## Cu2O [Pn-3m], Zn on Cu's site next to interstitial H, charge 0, C1 but nearly Cs symmetry
DFT-r2SCAN results
remark: the structure may be metastable in r2SCAN
length of the defect's H-Zn bond: 1.610 Å
total spin moment m_spin: 0 Bohr magnetons